## non-crystalline HfO₂ with 6.7 surface OH groups per square nanometer, tris(cyclopentadienyl)lanthanum adsorbed on a full inhibitor layer of aniline (bound by aniline + OH* → C6H6N* + H2O; 4.2 per nm²), 1.19 nm² cell
r²SCAN+rVV10 results
remark: one patch of a glass that a learned potential made
shortest distance from the molecule's La to an inhibitor's C: 3.22 angstrom
height of the precursor La atom above the topmost heavy atom of the undisturbed layer: 0.6 angstrom
Bader charge of the adsorbate: -0.03 e